Computed values

LAK on r2SCAN geometries predicts that an O atom (bonded to 3 Ga; 3.38 Å from the defect) at an O vacancy (charge +2; the missing O was bonded to 1 In and 2 Ga; nearest metals Ga at 2.0 Å, Ga at 2.3 Å, In at 2.5 Å, Ga at 2.9 Å and Ga at 3.1 Å) in amorphous In-Ga-O with In:Ga = 1:2 (remark: such values missed their lab check; a learned potential made the glass) has a ¹⁷O quadrupole coupling C_Q (eQV_zz/h) of 5.09 MHz. transition-state theory with Eckart tunneling on PBE0-D3(BJ)//ωB97X-D3(BJ) predicts that CuI + Si2Cl6 → Cu(SiCl3) + SiCl3I (silylation, gas phase) (remark: not checked against measurements) has a common logarithm of the high-pressure limiting rate coefficient in cm³ molecule⁻¹ s⁻¹ at 100 °C of -15.8, a common logarithm of the high-pressure limiting rate coefficient in cm³ molecule⁻¹ s⁻¹ at 200 °C of -15.6, a common logarithm of the high-pressure limiting rate coefficient in cm³ molecule⁻¹ s⁻¹ at 300 °C of -15.4 and a common logarithm of the high-pressure limiting rate coefficient in cm³ molecule⁻¹ s⁻¹ at 400 °C of -15.2. DFT-r2SCAN predicts that an interstitial hydrogen atom neighboring a carbon interstitial in cubic diamond (C) (charge 0, Cs symmetry, local vibrational mode: the 6th highest of 7, an asymmetric C-C-C stretch) has a change in harmonic wavenumber when the defect's carbon-12 atom is replaced by carbon-13 of -26.8 cm^-1. r2SCAN+rVV10 gives the band of the rock of CH3 bonded to N (mixed with the bend of OH bonded to Si; the higher in wavenumber of 2 such; one mode per cell) at the reacting site after the step O-HfCl3* + MeNH2 → O-HfCl2(NHMe)* + HCl (earlier: HfCl4 binds at O-H and loses Cl as HCl) on (101)-oriented alpha-cristobalite SiO2 with 4.9 Q3 Si-OH surface sites per nm² (1.6 nm² surface cell) (remark: not checked against measurements; the product may have lower forms) an integrated IR absorption intensity per cell, polarised along the surface normal of 3.2 km/mol. r2SCAN+rVV10//rev-vdW-DF2 gives NH2 adsorbed on Rh(111) precovered with 2.5 Me-amd per nm² (1.57 nm² cell, Me-amd: N,N'-dimethylacetamidinate) (remark: the same calculation in rev-vdW-DF2 missed its lab check on clean surfaces; the slab's lower magnetic state isn't used; the clean surface's cell may differ in width) a weakening of adsorption relative to the clean surface (positive if weaker) of 0.14 eV. HSE06 ΔSCF on r2SCAN+rVV10 geometries predicts that an F atom (in F3Si; bonded to Si; one of 2 alike) of reacted SiF4 (split into F3Si (on O and Ti) and F (on Ti)) on bare, unpassivated (101) surface of the anatase polymorph of TiO2 (0.86 nm⁻² coverage) (remark: its lab check passed, but had no case like this; other products may be lower) has a binding energy Eb of the fluorine 1s level with respect to the vacuum level of the surface without adsorbates (calibrated to one measured line) of 692.52 eV. DD-RSH-CAM gives a niobium dopant on a boron site in zinc-blende BAs (remark: unreliable, as a larger cell changes the relaxation energy greatly) a structural relaxation energy after a defect of charge +1 captures an electron of 0.07 eV. rev-vdW-DF2 predicts that adsorbed Rh(CO) on RhAl(110) (mixed Al/Rh termination, AlCl precoverage 4.9 nm⁻²) (supercell area of 1.01 nm²) (remark: this method missed its lab check on clean surfaces) has a formation energy w.r.t. Rh(s) + CH4(g) + H2O(g) + H2(g) of -0.08 eV and a weakening of adsorption relative to the clean surface (positive if weaker) of -1.81 eV. DFT-r2SCAN gives an added Ge atom in a-Si:H (H content 10 at.%) (Fermi level at the middle of the band gap) (remark: not checked against measurements; a learned potential made the glass; no lower charge was tried) an energetically favoured charge state of 0.00 e. HSE06 on r2SCAN geometries predicts that a Zn atom (bonded to 4 O; 2.84 Å from the defect) at interstitial H (charge -1; as H on metal; nearest metals Zn at 1.6 Å, In at 2.0 Å, In at 2.7 Å, Zn at 2.7 Å and Zn at 2.8 Å) in amorphous In-Zn-O with In:Zn = 1:1 (remark: such values missed their lab check; a learned potential made the glass; usually not the lowest form at this charge; includes a lasting rearrangement of the glass) has a C_Q (e²qQ/h) of ⁶⁷Zn of 22.9 MHz. DFT-HSE06 predicts that polar Pca2₁ HfO2 with cation-site fractions of 3.12% Sc and 3.12% V (unstressed, one Hf30ScVO64 special quasi-random structure, single-domain, long axis labelled 1, positive 3 along the polarization relative to the fluorite parent phase) (remark: not checked against measurements) has a piezoelectric coefficient e33 of -1.49 C/m2, a piezoelectric coefficient e31 of -2.57 C/m2, a piezoelectric coefficient e32 of -1.61 C/m2, a piezoelectric coefficient e15 of -0.57 C/m2 and a piezoelectric coefficient e24 of 0.50 C/m2. RPBE//rev-vdW-DF2 gives the reaction AlH(CH3)2* → Al(CH3)2* + H* on Al/Ir-terminated IrAl(110) precovered with 2.9 CH2CHCH2 per nm² (1.02 nm² cell) (remark: an earlier saddle may be higher) an Ea from the adsorbed reactant of 1.35 eV, a reverse Ea relative to isolated adsorbed products of 1.42 eV and a TS energy vs. gas-phase reactant of -0.34 eV. DFT-PBEsol gives a (111) superlattice of perovskite BaTiO3 and CaTiO3 (2 and 2 cation planes in turn, stress-free, space group R3, pseudocubic axes a ≤ b ≤ c, single domain at 0 K and fixed strain) (remark: the same calculation in r2SCAN+rVV10 missed its lab check; the cell is polar, so this may be a frozen ferroelectric's response) a Tr(ε_static)/3 of 68.0, a static permittivity ε⊥ perpendicular to the layers of 46.2, a static relative permittivity along the a axis of 68.0, a static dielectric constant along b of 68.0 and a static k value in the c direction of 68.0. RPBE//rev-vdW-DF2 predicts that the splitting of an adsorbed H2 molecule into 2 H adatoms on Br-precovered Mo(321), Br coverage 7.2 nm⁻² (supercell area of 1.11 nm²) has an Ea from the adsorbed reactant of 0.13 eV, a reverse Ea relative to isolated adsorbed products of 1.41 eV, a TS energy vs. gas-phase reactant of 0.19 eV and a change in transition-state energy from the clean surface, with both energies relative to the gas of 0.43 eV. transition-state theory on PBEsol with r2SCAN+rVV10's prefactor predicts that an isolated Au adatom on Cu(111) under 1.5% biaxial compressive strain (remark: not checked against measurements; only a scale, as the barrier is under 3 kT) has a hopping rate per path in the easiest direction at 25 °C of 1.4e+11 s⁻¹, a hopping rate per path in the easiest direction at 100 °C of 2.2e+11 s⁻¹, a hopping rate per path in the easiest direction at 250 °C of 3.5e+11 s⁻¹ and a hopping rate per path in the easiest direction at 400 °C of 4.5e+11 s⁻¹. r2SCAN ΔSCF predicts that an In atom (with a share of the trapped electrons; neighbours O at 2.09, 2.24, 2.32, 2.36 and 2.43 Å; nearest metal Ga at 2.66 Å; 1.85 Å from the defect) at an O vacancy (charge 0; the missing O was bonded to 2 In and 2 Ga; nearest metals Ga at 1.6 Å, In at 1.8 Å, In at 2.5 Å, Ga at 2.8 Å and Zn at 2.9 Å) in In-Ga-Zn oxide (amorphous, 2:3:1 metal atomic ratio) (remark: not checked against measurements; a learned potential made the glass) has an In 3d chemical shift in binding energy, referenced to the average of all In sites in the defect-free film of -0.08 eV.